[r2SCAN] FeNiS2, sheet (remark: doubtful: it includes the strain energy of another functional's geometry): mixing energy relative to isostructural FeS and NiS sheets = -72.47 meV atom⁻¹